First-principles data

With DFT (PBEsol), we obtain for a sodium dopant on a gallium site (3-fold site) in iron trigallide (FeGa3) [P42/mnm] (1 out of 24) a theoretical gap between the highest occupied and lowest unoccupied levels of 0.000 eV. Calculations on a magnesium dopant on a cadmium site in stannite Cu2CdGeTe4 (1 out of 4) with hybrid DFT (HSE06) yield a theoretical gap between the highest occupied and lowest unoccupied levels of 0.676 eV. Calculations on an iron dopant on a titanium site in titanium disulfide (TiS2) [I41/amd] (1 out of 8) with SOGGA (remark: doubtful: the moment doesn't fit the electron count, so bands are partly filled on this k-mesh) yield a theoretical gap between the highest occupied and lowest unoccupied levels of 0.000 eV. Calculations on a titanium dopant on a scandium site in ordered Sc0.4In0.4Ga0.2N [Immm] (1 out of 6) with SCAN0 yield a theoretical gap between the highest occupied and lowest unoccupied levels of 1.667 eV, a net magnetic moment of the simulation cell (spin only) of 1 μ_B and a maximum site-projected spin moment of 0.756 μ_B. Calculations on a nitrogen dopant on a germanium site (site 1 of 2) in ordered Ge0.375Si0.625 [I-42m] (1 out of 12) with hybrid DFT (HSE06) yield a theoretical gap between the highest occupied and lowest unoccupied levels of 0.000 eV. With B3PW91, we obtain for a gallium dopant on a silicon site (site 2 of 2) in ordered Sn1.5Si1.5N4 [C2] (1 out of 6) a theoretical gap between the highest occupied and lowest unoccupied levels of 0.000 eV, a net magnetic moment of the simulation cell (spin only) of 1 μ_B and a maximum site-projected spin moment of 0.148 μ_B. Calculations on a zirconium dopant on a tantalum site in TaNb5As2P4 [P1] (1 out of 4) with hybrid DFT (HSE06) yield a theoretical gap between the highest occupied and lowest unoccupied levels of 0.000 eV. With DFT (PBEsol), we obtain for a lead dopant on a tin site (site 1 of 2) in ordered Mg0.5Zn0.5SnAs2 [I-4] (1 out of 10) a theoretical gap between the highest occupied and lowest unoccupied levels of 0.087 eV. Calculations on Zn substituting for Cu (site 2 of 3) in Ag3Cu3P2S8 [P1] (1 in 6) with GW (G₀W₀@r2SCAN) yield a theoretical gap between the highest occupied and lowest unoccupied levels of 0.720 eV. Calculations on Cd7S2Se3Te2 [Cm] with BLYP yield a theoretical gap between the highest occupied and lowest unoccupied levels of 0.015 eV. With hybrid DFT (HSE06), we obtain for a tellurium dopant on an antimony site (next to 2 Ga and 2 In) in ordered In0.5Ga0.5As0.5Sb0.5 [Cm] (16.7% Te doping) a theoretical gap between the highest occupied and lowest unoccupied levels of 0.000 eV. Calculations on a neutral gallium vacancy (next to 2 As and 2 Sb) in ordered In0.25Ga0.75As0.75Sb0.25 [Amm2] (32-atom supercell) with DFT (PBEsol) yield a theoretical gap between the highest occupied and lowest unoccupied levels of 0.000 eV. Calculations on a magnesium dopant on an aluminum site (site 1 of 4) in Al7P6As [Imm2] (1 out of 14) with hybrid DFT (HSE06) yield a theoretical gap between the highest occupied and lowest unoccupied levels of 0.000 eV. Calculations on a neutral antimony vacancy (site 4 of 4) in InGa4AlSb6 [Cm] (36-atom supercell) with DFT (r2SCAN) yield a theoretical gap between the highest occupied and lowest unoccupied levels of 0.000 eV. With DFT (PBEsol), we obtain for an iodine dopant on a sulfur site in B1 lead(II) sulfide (1 out of 16) a theoretical gap between the highest occupied and lowest unoccupied levels of 0.000 eV and a theoretical max. energy gap near EF of 0.282 eV. Experiment gives undoped PbS (Fm-3m) a band gap of 0.4 eV (298 K). With r2SCAN+rVV10, we obtain for a platinum dopant on a rhodium site (site 2 of 2) in RhSi3As2 [P1] (1 out of 6) a theoretical gap between the highest occupied and lowest unoccupied levels of 0.000 eV. Calculations on a neutral tin vacancy (site 5 of 5) in Sn5Ge3Si4 [P3m1] (36-atom supercell) with hybrid DFT (HSE06) yield a theoretical gap between the highest occupied and lowest unoccupied levels of 0.000 eV. With DFT-LDA, we obtain for a tellurium dopant on a bromine site (site 1 of 2) in Tl2ReBr6 [C2/m] (1 out of 24) (remark: not the ground state; doubtful: the moment doesn't fit the electron count, so bands are partly filled on this k-mesh) a theoretical gap between the highest occupied and lowest unoccupied levels of 0.000 eV. With hybrid DFT (HSE06), we obtain for Ba substituting for K in KTlTe5 [Cm] (1 in 4) a theoretical gap between the highest occupied and lowest unoccupied levels of 0.000 eV. Calculations on an antimony dopant on a silicon site in silica (SiO2) [I-42d] (1 out of 16) with DFT (PBEsol) yield a theoretical gap between the highest occupied and lowest unoccupied levels of 0.400 eV. Calculations on Sr4HgPb2 [R-3m] with DFT (PBEsol) yield a theoretical gap between the highest occupied and lowest unoccupied levels of 0.066 eV. With hybrid DFT (HSE06), we obtain for a nickel dopant on a cobalt site in MoCoGa [F-43m] (1 out of 8) a theoretical gap between the highest occupied and lowest unoccupied levels of 0.000 eV. Calculations on neutral gallium on the indium site (site 3 of 3) in ordered In0.375Ga0.625Sb [Pmm2] (32-atom supercell) with DFT-LDA yield a theoretical gap between the highest occupied and lowest unoccupied levels of 0.027 eV. Calculations on a neutral Cl vacancy in InCdTiCl6 [P312] (27-atom cell) with hybrid DFT (HSE06) yield a theoretical gap between the highest occupied and lowest unoccupied levels of 0.199 eV, a net magnetic moment of the simulation cell (spin only) of 4 μ_B and a maximum site-projected spin moment of 1.421 μ_B.